Simulation summary

Calculations on InCrCN [P4/mmm] with AM05 yield a density of states N(E) averaged over approximately E_F ± 0.2 eV of 0.576 states/eV per atom, an avg. Fermi velocity v_F of 3.414 10⁵ m/s, a spin polarization near the Fermi level of 57.72 % and a maximum spin magnetic moment on a single atom of 2.729 μB.

With MACE-MPA-0 (machine-learned potential), we obtain for delafossite AuAlO2 [R-3m] a lowest ω_opt(Γ) (< 0 if imaginary) of 120.1 cm⁻¹.